{"compound": "Ta2Ti2Ir3Rh", "space_group": "Fmmm", "method": "MACE-MPA-0 (machine-learned potential)", "lowest ω_opt(Γ) (< 0 if imaginary) [1/cm]": 31.91}
{"compound": "Pt2Si", "space_group": "P-62m", "method": "HSE06", "lowest ω_opt(Γ) (< 0 if imaginary) [1/cm]": 43.75}
{"compound": "In2TlAl2Sb5", "space_group": "Imm2", "system": "under 1.5 GPa", "method": "PET-OMat-S (machine-learned potential)", "lowest ω_opt(Γ) (< 0 if imaginary) [1/cm]": 21.34}
{"compound": "BaYTe2", "space_group": "P4/mmm", "method": "MACE-MPA-0 (machine-learned potential)", "lowest ω_opt(Γ) (< 0 if imaginary) [1/cm]": 46.26}
{"compound": "CsRbHgTe", "space_group": "F-43m", "method": "SevenNet-0+D3(BJ) (machine-learned potential)", "lowest ω_opt(Γ) (< 0 if imaginary) [1/cm]": 32.86}
{"compound": "RhPtGe", "space_group": "F-43m", "method": "PBEsol", "lowest ω_opt(Γ) (< 0 if imaginary) [1/cm]": 186.8}
{"compound": "SrOs2O6", "space_group": "P-31m", "system": "(0001) in-plane biaxial strain of +1.5%", "method": "PBEsol", "lowest ω_opt(Γ) (< 0 if imaginary) [1/cm]": 103.0}
{"compound": "SnTeSe4", "space_group": "C2/m", "method": "PET-OMat-S+D3(BJ) (machine-learned potential)", "lowest ω_opt(Γ) (< 0 if imaginary) [1/cm]": 50.73}
{"compound": "ScAl3Si2O10", "space_group": "Pnn2", "method": "PBEsol", "lowest ω_opt(Γ) (< 0 if imaginary) [1/cm]": 34.75, "average high-frequency dielectric constant": 3.006, "mean long-wavelength refractive index": 1.734}
{"compound": "Pd2CuIn", "space_group": "I4/mmm", "method": "HSE06", "lowest ω_opt(Γ) (< 0 if imaginary) [1/cm]": 118.8}
{"compound": "Hg2Zn2Se3Te", "space_group": "Pm", "method": "r²SCAN", "lowest ω_opt(Γ) (< 0 if imaginary) [1/cm]": 14.66}
{"compound": "Li2H4O2BrI", "space_group": "Pmm2", "system": "uniaxial ε_[001] = +1%, ε_⊥ = 0", "method": "r²SCAN", "lowest ω_opt(Γ) (< 0 if imaginary) [1/cm]": 33.53, "average high-frequency dielectric constant": 2.968, "mean long-wavelength refractive index": 1.723}
{"compound": "TiSn3S5Se3", "space_group": "R3m", "method": "PBEsol", "lowest ω_opt(Γ) (< 0 if imaginary) [1/cm]": -34.47}
{"compound": "Hf2ZrCuN", "space_group": "P4/mmm", "method": "HSE06", "lowest ω_opt(Γ) (< 0 if imaginary) [1/cm]": 93.93}
{"compound": "Cu2ZnPbTe4", "space_group": "I-42m", "method": "PBEsol", "remark": "metallic, and in good metals electrons carry most of the heat; the lattice part leaves out scattering by electrons, so may be too high", "lowest ω_opt(Γ) (< 0 if imaginary) [1/cm]": 43.63, "κ_l,avg (300 K) [W/m·K]": 5.521, "basal-plane (⊥ c) lattice thermal conductivity at T = 300 K [W/m·K]": 5.775, "c-axis lattice thermal conductivity at 300 K [W/m·K]": 5.014, "average lattice thermal conductivity of the isotopically pure crystal at 300 K [W/m·K]": 5.591}
{"compound": "RuNi3Al4", "space_group": "P4/mmm", "method": "MACE-MPA-0 (machine-learned potential)", "lowest ω_opt(Γ) (< 0 if imaginary) [1/cm]": 99.76}
{"compound": "CaRhSn5", "space_group": "P4/mmm", "method": "HSE06", "lowest ω_opt(Γ) (< 0 if imaginary) [1/cm]": 28.53}
{"compound": "Zn4S2SeTe", "space_group": "R3m", "method": "Stillinger-Weber (force field)", "lowest ω_opt(Γ) (< 0 if imaginary) [1/cm]": 53.86}
{"compound": "CuGePTe", "space_group": "R3m", "method": "HSEsol", "lowest ω_opt(Γ) (< 0 if imaginary) [1/cm]": 51.76}
{"compound": "LiTi2Ir3", "space_group": "P4/mmm", "method": "HISS", "lowest ω_opt(Γ) (< 0 if imaginary) [1/cm]": 105.6}
{"compound": "Ca3AlN3", "space_group": "P4/mmm", "system": "-1% uniaxial strain along [001]", "method": "HSE06", "lowest ω_opt(Γ) (< 0 if imaginary) [1/cm]": 115.6}
{"compound": "ScInN2", "space_group": "P3m1", "system": "under 8 GPa", "method": "PBEsol", "lowest ω_opt(Γ) (< 0 if imaginary) [1/cm]": 130.4, "κ_l,avg (300 K) [W/m·K]": 41.10, "basal-plane (⊥ c) lattice thermal conductivity at T = 300 K [W/m·K]": 45.33, "c-axis lattice thermal conductivity at 300 K [W/m·K]": 32.66, "average lattice thermal conductivity of the isotopically pure crystal at 300 K [W/m·K]": 41.23}
{"compound": "HfNiP", "space_group": "P-6m2", "system": "(0001) in-plane biaxial strain of -2.4%", "method": "PET-OMAD-S (machine-learned potential)", "lowest ω_opt(Γ) (< 0 if imaginary) [1/cm]": 106.8}
{"compound": "Sc2GeS", "space_group": "P63/mmc", "method": "HSE06", "lowest ω_opt(Γ) (< 0 if imaginary) [1/cm]": 70.87}
{"compound": "BaAl2O4", "space_group": "C2", "system": "-1.2% uniaxial strain along [001]", "method": "PBEsol", "lowest ω_opt(Γ) (< 0 if imaginary) [1/cm]": 36.99, "average high-frequency dielectric constant": 3.070, "mean long-wavelength refractive index": 1.752, "observed": "unstrained BaAl2O4 (P63): refractive index 1.683 (at 589 nm)"}
{"compound": "CoS", "space_group": "P63/mmc", "system": "at the lattice parameters of TaS", "method": "r²SCAN", "lowest ω_opt(Γ) (< 0 if imaginary) [1/cm]": -189.3}
{"compound": "MgCd2S3", "space_group": "P-3m1", "method": "PBEsol", "lowest ω_opt(Γ) (< 0 if imaginary) [1/cm]": 78.81, "average high-frequency dielectric constant": 7.877, "mean long-wavelength refractive index": 2.807, "refractive index difference n_e − n_o": -0.024}
{"compound": "InGaAl3P5", "space_group": "Imm2", "system": "(001) in-plane biaxial strain of +1%", "method": "r²SCAN", "lowest ω_opt(Γ) (< 0 if imaginary) [1/cm]": 69.41, "average high-frequency dielectric constant": 8.172, "mean long-wavelength refractive index": 2.859}
{"compound": "gamma-TiCu", "space_group": "P4/nmm", "system": "+1.2% biaxial strain in the (100) plane", "method": "HSE06", "lowest ω_opt(Γ) (< 0 if imaginary) [1/cm]": 179.3}
{"compound": "Rb2ZrBr6", "space_group": "I4/m", "method": "PBEsol", "lowest ω_opt(Γ) (< 0 if imaginary) [1/cm]": 16.66, "average high-frequency dielectric constant": 3.626, "mean long-wavelength refractive index": 1.904, "refractive index difference n_e − n_o": -0.005}
{"compound": "Mn3N", "space_group": "P6322", "method": "HSE06", "remark": "not the ground state; doubtful", "lowest ω_opt(Γ) (< 0 if imaginary) [1/cm]": -191.3}
{"compound": "MgGa2Se4", "space_group": "R-3m", "method": "PET-OMAD-S+D3(BJ) (machine-learned potential)", "lowest ω_opt(Γ) (< 0 if imaginary) [1/cm]": 37.05}